Computed values

transition-state theory on HSE06-D3(BJ)//r2SCAN+rVV10 with a CCSD(T) cluster correction run on (101) surface of α-cristobalite SiO2 with 4.9 Q³ silanols per nm², reaction O-P(NMe2)2* + H2O → O-P(NMe2)(OH)* + HNMe2 (co-reactant's ligand exchange; following O-H* + P(NMe2)3 → O-P(NMe2)2* + HNMe2; the grafted P is bonded to one O of the surface), 1.63 nm² cell (remark: r2SCAN+rVV10 missed its lab check on barriers; a higher saddle may lie on the way; a lower path may exist) finished: log10 of the rate constant of crossing the barrier in s⁻¹ (from the adsorbed state, 300 °C) = -3.1, log10 of the rate constant of crossing the barrier in s⁻¹ (from the adsorbed state, 400 °C) = -0.6
r2SCAN meta-GGA run on Ga2O3 in the amorphous state, O atom (bonded to 3 Ga; 3.46 Å from the defect) (the lower in shift of 2 such) at an O vacancy (charge +2; the missing O was bonded to 3 Ga; nearest metals Ga at 1.6 Å, Ga at 2.0 Å, Ga at 2.1 Å, Ga at 3.6 Å and Ga at 3.6 Å) (remark: not checked against measurements; a learned potential made the glass; includes a lasting rearrangement of the glass; without the cell's charged background, about 0.2 eV higher per unit of positive charge; with the core hole its sign may differ) finished: initial-state O 1s binding-energy shift (relative to its element's mean in the defect-free film) = 0.36 eV, initial-state O 1s binding-energy shift (relative to the same atom without the defect) = -0.14 eV
r2SCAN+rVV10 run on hydroxylated m-HfO2(001) with 7.6 bridging OH per nm², reaction O-H* + O-SiH2(NEt2)* → (O)2SiH2* + HNEt2 (later ligand exchange; following O-H* + SiH2(NEt2)2 → O-SiH2(NEt2)* + HNEt2; the grafted Si is bonded to one O of the surface), 1.06 nm² cell (remark: not checked against measurements) finished: reaction energy (to the separated products) = 0.17 eV, reaction energy (to the adsorbed products, before desorption) = -0.61 eV, desorption energy of the gaseous product = 0.78 eV
r2SCAN meta-GGA run on Ni at the coincidence interface of Rh(111) with TiN(001), most stable site, one solute atom per 1.00 nm², matched at 16:11 surface cells, rotated by 4.3°, TiN strained by 2.4% and -0.8% (remark: an idealized interface, with no sites tried inside the TiN) finished: shortest Ni-Rh distance from the solute = 2.60 Å, Bader charge of the Ni solute = 0.26 e, Hirshfeld magnetic moment of the Ni solute = 0.80 μB, Voronoi volume of the Ni solute = 13.3 Å³
optB86b-vdW on r2SCAN geometries run on OsAl in Pm-3m, Sc on Al's site (remark: not checked against measurements) finished: solution energy (against bulk Sc and bulk Al) = 0.03 eV
r2SCAN+rVV10 run on β-Si3N4(0001) with NH2 at 6.0 × 10¹⁴ cm⁻² and NH at 6.0 × 10¹⁴ cm⁻², reaction N-H* + B(OEt)3 → N-B(OEt)2* + EtOH (first ligand exchange), 1.50 nm² cell finished: H-O distance at the transition state (a bond that the reaction forms) = 1.19 Å, B-N distance at the transition state (a bond that the reaction forms) = 1.57 Å, N-H distance at the transition state (a bond that the reaction breaks) = 1.35 Å, B-O distance at the transition state (a bond that the reaction breaks) = 1.70 Å, lower bound on the transition state's imaginary frequency = 1233 cm-1
HSE06 hybrid DFT run on cubic scandium sesquioxide, nearest-neighbor N_O–Al_Sc pair, in its lowest form at each charge (remark: its two charges lie on unlike sites or axes; not checked against measurements) finished: transition level above valence band (+2/0) = 2.12 eV, pressure coefficient of the transition level's height above the valence band (+2/0) = -17 meV/GPa, pressure coefficient of the transition level's depth below the conduction band (+2/0) = 25 meV/GPa
r2SCAN on HSE06 geometries run on hexagonal lanthanum sesquioxide in #164, nearest-neighbor Zr_La–Y_La pair, charge 0, spin 1/2, about Cs symmetry, nucleus: Zr with 5 O at 2.06 to 2.13 Å, part of the defect and with the most spin (remark: this charge is never the stable one) finished: net spin on the atom (in its Voronoi cell) = 0.164 electrons
r2SCAN + T-matrix and Boltzmann transport run on corundum (aluminum(III) oxide), vanadium substituting for Al, neutral, 2 unpaired electrons, 1e20 defects/cm³, averaged over directions (remark: this method missed its lab check; leaves out scattering by the defect's spin or reorientation) finished: lattice thermal conductivity at 300 K (free paths limited by boundaries to 20 nm) = 12.3 W/(m K), lattice thermal conductivity at 300 K (free paths limited by boundaries to 100 nm) = 20.5 W/(m K), lattice thermal conductivity at 300 K (free paths limited by boundaries to 1000 nm) = 30.3 W/(m K)
r2SCAN meta-GGA run on oxygen vacancy near the a-HfO2/a-SiO2 interface, 5.5 Å into the amorphous HfO2 from interface 1 (remark: one site in one model; shallow levels aren't counted; a lower structure may be missing) finished: stable charge with the Fermi level at the VBM of amorphous HfO2 = 2 e, stable charge with the Fermi level at the CBM of amorphous HfO2 = 0.00 e
LDA + Kubo-Greenwood on PBEsol geometries run on zirconium(III) nitride (ZrN) in #225, randomly distributed substitutional Cu on Zr sites, 12.0 per 100 lattice sites, or 24% of the Zr sites, atoms at rest, averaged over directions (remark: the lattice partly rebuilt itself on relaxing; not fully relaxed) finished: residual resistivity = 224 μΩ cm, residual resistivity per defect concentration = 19 μΩ cm per % of sites
harmonic transition-state theory on r2SCAN+rVV10//rev-vdW-DF2 run on surface step Ni(PF3)(ads) → Ni(ads) + PF3(ads) on Ni2Al3(10-11) with Al termination (remark: the same calculation in rev-vdW-DF2 missed its lab check on barriers; an adsorbate has partly split; the barrier may be too low, as DFT didn't follow the whole path; an earlier saddle may be higher) finished: log10 of the backward rate constant in s⁻¹ (300 °C, per site at unit coverages) = 3.6
r2SCAN meta-GGA run on amorphous In-Ga-O with In:Ga = 1:5, O atom (bonded to 3 Ga at 1.81 to 1.90 Å), defect-free, quenched sample 5 (remark: such values missed their lab check; a learned potential made the glass) finished: quadrupole coupling C_Q of ¹⁷O = 5.84 MHz, field-gradient asymmetry η = 0.08
RPBE on r2SCAN+rVV10 geometries run on a shorted capacitor of polar (Pca21) ZrO2 (001) between Ti-ended TiN(111) electrodes, 8 cation planes thick, rock-salt TiN strained to fit the film, abrupt single-domain model, polarization counted from cubic fluorite, with 1/2 O removed and 1/2 N added for each outermost cation at its top interface, polarized away from the top interface (remark: not checked against measurements; a band edge is near the Fermi level in r2SCAN+rVV10, so carriers may spill into the film) finished: out-of-plane electric field in the film (negative if it opposes the polarization) = -3.7 MV/cm
DD-PBE0 on HSE06 geometries run on HfZrO4 in Pc, Si on Hf's site next to W on Hf's site, polar orthorhombic phase, Hf and Zr in alternate (001) planes, charge -1, spin 3/2, about C1 symmetry, nucleus: Zr with 7 O at 2.06 to 2.30 Å, 3.34 Å from the atom with the most spin finished: net spin on the atom (in its Voronoi cell) = 0.014 electrons
RPBE on r2SCAN geometries run on amorphous TaC with one added Si atom, relaxed from the largest voids, mean over sites (remark: not checked against measurements; a learned potential made the glass; the glass settled further at some sites; an estimate, as the glass settled further at some sites) finished: solution energy (against bulk Si) = 0.32 eV
PBE0-D3(BJ)/SMD//B3LYP-D4 run on breaking of the Hf-O bond in a cluster model of HfO2, HfF3-OHf(OH)3, by HF with H3O⁺ participation in the aqueous phase, 3 further explicit waters, etchant at 1 mol/L, its parts already together, an alternative to the lowest path found, a path on which the metal first binds the new group (remark: this method missed its lab check; a structure keeps a stray imaginary mode; the metal has fewer neighbors than in many solids, so may react far more easily than its film; the metal may hold too few waters; ωB97M-V's barriers on metals are below measured ones; forms with a further bridge, which can be much lower, were left out) finished: Gibbs energy barrier at 25 °C (largest rise from the reactants or any minimum reached first) = 55.5 kJ/mol
harmonic transition-state theory on r2SCAN+rVV10//rev-vdW-DF2 run on dissociation of adsorbed MoBr4 into adsorbed MoBr3 and Br on the H-covered, Si-terminated Mo3Si(110) surface (14.8 H nm⁻²), 1.35 nm² cell (remark: the same calculation in rev-vdW-DF2 missed its lab check on clean surfaces' barriers; the layer rearranges into a higher form than its reference, and a lower one may exist; may be too fast, as any rise to the separated fragments isn't counted) finished: log10 of the reaction probability per collision from the gas (300 °C, if the layer doesn't block it) = 0.0
binary-encounter-Bethe (BEB) theory on G0W0 levels//ωB97X-D3(BJ) run on gaseous SiF3(OMe), name: trifluoro(methoxy)silane (remark: not checked against measurements) finished: total electron-impact ionization cross section at 15 eV = 0.240 Å², total electron-impact ionization cross section at 20 eV = 1.51 Å², total electron-impact ionization cross section at 30 eV = 4.63 Å², total electron-impact ionization cross section at 50 eV = 7.95 Å², total electron-impact ionization cross section at 70 eV = 9.25 Å², total electron-impact ionization cross section at 100 eV = 9.75 Å²
r2SCAN + harmonic transition-state theory run on CoSi in P213, Br migration by the interstitial mechanism, on the way Br takes a site of Co and pushes that atom out (remark: not checked against measurements; the small cell strains the interstitial, raising its energy; the small cell strains the saddle, raising its energy; one saddle of the network is mostly a move of host atoms, with an assumed prefactor; an unconverged hop may be higher; most of the impurity would be trapped at vacancies, so a measured diffusivity would be lower) finished: log10 of the diffusivity in m²/s (100 °C) = -20.9, log10 of the diffusivity in m²/s (400 °C) = -14.9, log10 of the diffusivity in m²/s (800 °C) = -12.1, activation energy of diffusion (Arrhenius slope at 400 °C) = 0.99 eV, log10 of the diffusion prefactor D0 in m²/s (400 °C) = -7.5
binary-encounter-Bethe (BEB) theory on G0W0 levels//ωB97X-D3(BJ) run on gaseous CF3CO, name: trifluoroacetyl radical (remark: not checked against measurements) finished: electron energy at the peak of the ionization cross section = 112 eV
optB88-vdW//rev-vdW-DF2 run on H loss from adsorbed CH3CH2I to give CH3CHI* and H* on Ir(111) after preadsorption of 1.9 C5H5 per nm², 1.61 nm² cell (remark: the same calculation in rev-vdW-DF2 missed its lab check on clean surfaces' barriers; the layer has a lower arrangement that the search missed; further bonds break past the saddle) finished: activation barrier from the adsorbed reactant = 1.12 eV, reverse activation barrier from the separately adsorbed products = 1.20 eV
r2SCAN meta-GGA run on ruthenium monoaluminide (RuAl) in #221, Ru vacancy (Vac_Ru) diffusion, self-diffusion finished: relaxation volume (in the lowest state) = -1.7 Å³, relaxation volume (at the transition state) = 1.9 Å³
LAK with a full core hole on r2SCAN geometries run on amorphous In2O3, O atom (of a hydroxyl; neighbours In at 2.22 Å (which has 6 O), In at 2.25 Å (6 O), In at 2.27 Å (6 O); H at 0.985 Å; 0.98 Å from the defect) at interstitial H (charge +1; as a hydroxyl; nearest metals In at 2.4 Å, In at 2.7 Å, In at 2.8 Å, In at 2.9 Å and In at 3.7 Å), 1 eV broadening, energy scale calibrated to ZnO's measured peak (remark: such values missed their lab check; a learned potential made the glass) finished: onset of the O K-edge absorption (where the cross-section reaches 0.25 Mb) = 533.30 eV, centroid of the O K-edge absorption (over 528 to 548 eV) = 539.27 eV, peak energy of the O K-edge absorption (1st of 2 peaks) = 535.4 eV, peak energy of the O K-edge absorption (2nd of 2 peaks) = 539.9 eV
r2SCAN meta-GGA run on amorphous Ga-Zn oxide (Ga:Zn = 1:1), Zn atom (bonded to 4 O; 3.47 Å from the defect) (the lower in coupling of 2 such) at an O vacancy holding one H (charge -1; as H on metal; the missing O was bonded to 2 Ga and 1 Zn; nearest metals Ga at 1.2 Å, Ga at 1.8 Å, Zn at 2.1 Å, Ga at 3.4 Å and Ga at 3.7 Å) (remark: such values missed their lab check; a learned potential made the glass; metals trap two of the electrons; the sign means little, as η is near 1) finished: quadrupole coupling C_Q of ⁶⁷Zn = -18.9 MHz, field-gradient asymmetry η = 0.99
r2SCAN-D4 on a saddle from the learned potential OrbMol-v2 run on gas-phase abstraction from MoI4 by CH3 to form MoI3 and CH3I (remark: not checked against measurements; DFT didn't confirm this saddle) finished: transition-state electronic energy relative to the separated reactants (quartet path) = 26.7 kJ/mol
rev-vdW-DF2 run on solid Gd(C9H19N2)(C5Me5)2 (C9H19N2 has SMILES CCC(=NC(C)C)[N-]C(C)C), molecular crystal, space group P21/c, 4 formula units per primitive cell, hypothetical packing copied from the Y analogue finished: density = 1.394 g/cm³, lattice constant along the unique axis = 25.902 Å
DLPNO-CCSD(T)/CBS//B3LYP-D4 plus ωB97M-V/SMD solvation run on the aqueous cleavage of the In-As bond of In(OH)2(H2O)-AsH2 (a cluster model of InAs) by acid hydrolysis with H3O⁺, 3 further explicit waters, etchant at 1 mol/L, hydrolysis (remark: this method missed its lab check; includes the metal's uptake of water; the metal may hold too few waters) finished: Gibbs energy of the intermediate relative to the separated reactants (with the bond whole and no new group other than water on the metal, 25 °C) = 8.2 kJ/mol, Gibbs energy of the second transition state relative to the separated reactants (In-As breaks, 25 °C) = 22.6 kJ/mol, Gibbs energy of the product complex relative to the separated reactants (25 °C) = 6.5 kJ/mol
r2SCAN+rVV10 run on bilayer of H-WSeTe (Se-W-Te from the bottom) in AbA BcB stacking, sites lettered from the bottom, anions in capitals (remark: not checked against measurements) finished: valence band maximum relative to the vacuum above (at K) = -4.190 eV, share of the valence band maximum on layer 1 from the bottom = 100 %, share of the valence band maximum on layer 2 from the bottom = 0.00 %, conduction band minimum relative to the vacuum above (at K) = -3.305 eV, share of the conduction band minimum on layer 1 from the bottom = 0.00 %, share of the conduction band minimum on layer 2 from the bottom = 100 %
rev-vdW-DF2 run on N2 adsorbed on Ru(0001) already carrying 5.9 CH3 adsorbates per square nanometre, 1.02 nm² cell (remark: this method missed its lab check on clean surfaces) finished: adsorption energy (negative if bound) = -0.92 eV, change in adsorption energy from the clean surface (positive if weaker) = -0.18 eV
r2SCAN molecular dynamics run on clean Cu(111) + 9.1 Cl/nm², recoil ejection of Cu from the surface, kick along the outward normal to the Cu atom, which has 9 Cu-Cu and 3 Cu-Cl bonds to the surface and lies 1.60 Å below the highest atom, 0.66 nm² cell at 0 K, one trajectory after a recoil of 7.485 eV finished: gain in potential energy (at 10.59 fs) = 0.26 eV, gain in potential energy (at 22.43 fs) = 0.96 eV, gain in potential energy (at 35.12 fs) = 0.74 eV, gain in potential energy (at 45.98 fs) = 0.83 eV, gain in potential energy (at 59.4 fs) = 1.82 eV, gain in potential energy (at 71.32 fs) = 2.66 eV
PBEsol on HSE06 geometries run on 3C-SiC in F-43m, Au on Si's site, 3C polytype, charge -1, spin 1, about C3v symmetry, nucleus: Si with 4 C at 1.82 to 1.90 Å, 3.06 Å from the atom with the most spin, mean of 3 alike (remark: the ground state is unsure) finished: net spin on the atom (in its Voronoi cell) = 0.015 electrons